{"formula": "HfNbC2", "sg": "P4/mmm", "xc": "DFT-PBEsol", "ρ [g/cm3]": 10.61, "mean nearest-neighbour distance [angstrom]": 2.254, "lattice constant a [angstrom]": 3.202, "c lattice constant [angstrom]": 4.507, "average nearest-neighbor distance at the 6-coordinate Nb site [angstrom]": 2.261}